Calculated properties

crystal  space group  theory  remark  elastic constant C11 [GPa]  elastic constant C12 [GPa]  elastic constant C13 [GPa]  elastic constant C33 [GPa]  elastic constant C44 [GPa]
BaSb2O4  R-3m  optB88-vdW  doubtful: the cell is unstable against strain in DFT  82.26  87.82  28.73  62.60  12.79